compound & case & functional & remark & shortest bond from adsorbate O to surface W [Å] \\
\hline
benzaldehyde adsorbed on W(110), with half a layer of O in threefold hollows (2×1) & not dissociated, surface concentration 0.88E14 cm-2 & rev-vdW-DF2 & - & 2.08 \\
H$_2$O on the unpassivated, W-terminated (0001) surface of WC & not dissociated, surface concentration 1.14E14 cm-2 & rev-vdW-DF2 & - & 2.30 \\
atomic O adsorbed on bare tetragonal W2N(001), of the β-Mo2N type & surface concentration 0.68E14 cm-2 & r2SCAN+rVV10 & the surface is metastable, as it has a lower form & 1.71 \\